DFT results

When the reaction MoCl5 → MoCl4* + Cl* at a full inhibitor layer of CF3COOH (bound by CF3COOH → C2OF3* + O* + ½ H2; 3.9 per nm²), less one molecule per cell, on Mo(110) (clean surface) (1.54 nm² cell, gas at 10 Pa) is calculated with transition-state theory on optB88-vdW//r2SCAN+rVV10 (remark: not checked against measurements; from a constrained structure, not a true saddle; the inhibitors move aside, over an unknown barrier; with estimated vibrations), the Arrhenius activation energy of the reaction from the adsorbed state at 400 °C is 0.30 eV, the log k (base 10, k in s⁻¹) for the surface reaction from the adsorbed state at 400 °C is 11.0, the log10 of the reverse rate constant in s⁻¹ at 400 °C is 11.8 and the log10 of the forward rate per site in s⁻¹ at 400 °C, ignoring the reverse reaction is 4.1. When an O atom (bonded to 1 In, 2 Ga and 1 Zn; 3.30 Å from the defect) at an O vacancy holding one H (charge -1; as H on metal; the missing O was bonded to 2 In and 2 Zn; nearest metals In at 1.5 Å, In at 2.1 Å, Zn at 2.5 Å, Zn at 2.6 Å and Ga at 3.9 Å) in low-density amorphous InGaZnO₄ (5.24 g/cm³) is calculated with HSE06 on r2SCAN geometries (remark: such values missed their lab check; a learned potential made the glass; metals trap two of the electrons, and in HSE06 such forms are almost never as stable as charge +1), the ¹⁷O quadrupolar coupling constant C_Q is 1.33 MHz. When the reaction As-As + H2O → As-OH + H-As of one molecule with one As-As bond in As₂Se₃ in the amorphous state (at one 2.55 Å bond picked as typical, with the attacked As bonded to 2 Se and 1 As, and the leaving As to 2 Se and 1 As at angles of 101° and 103° to the bond) is calculated with rev-vdW-DF2 on r2SCAN+rVV10 geometries (remark: the same calculation in r2SCAN+rVV10 missed its lab check on reaction energies; a learned potential made the glass; the attacked bond doesn't fully break), the E(product) − E(empty glass) − E(free molecule) is 0.95 eV. We ran RPBE//rev-vdW-DF2 on the dissociation of adsorbed Ru(PF₃)₃ into adsorbed Ru(PF₃)₂ and PF₃ on the Al-terminated RuAl(100) surface (remark: the barrier may be too low, as DFT didn't follow the whole path) and found that its activation barrier relative to the adsorbed reactant is 1.22 eV.